Simulation summary

VCu<sub>6</sub>In [P4/mmm] by PBEsol+DMFT (remark: not the ground state) => maximum long-time d-shell magnetic moment in the paramagnetic phase 2.475 μ_B, largest instantaneous d-shell magnetic moment 2.925 μ_B
B2 ruthenium aluminide by PBEsol+DMFT => maximum long-time d-shell magnetic moment in the paramagnetic phase 0.134 μ_B, largest instantaneous d-shell magnetic moment 1.407 μ_B, quasiparticle mass enhancement 1/Z 1.201
Fe2PtMn3Ni2 [R3m] by PBEsol+DMFT => maximum long-time d-shell magnetic moment in the paramagnetic phase 1.341 μ_B, largest instantaneous d-shell magnetic moment 2.457 μ_B, quasiparticle mass enhancement 1/Z 2.343
Ni<sub>5</sub>Pt<sub>3</sub> [I-4m2] by PBEsol+DMFT => maximum long-time d-shell magnetic moment in the paramagnetic phase 0.333 μ_B, largest instantaneous d-shell magnetic moment 1.060 μ_B, quasiparticle mass enhancement 1/Z 1.891